We ran PBE on monoclinic HfWO4 (Pc, No. 7) ((010) in-plane biaxial strain of -1.6%) and found that its maximum distance from Hf to its first-shell neighbors is 2.178 angstrom and its out-of-plane strain ε⊥ for the (010) orientation is 1.529 %. When orthorhombic ordered Hf0.5Zr0.5N (Pmmn, No. 59) is calculated with r²SCAN, the maximum distance from Hf to its first-shell neighbors is 2.256 angstrom.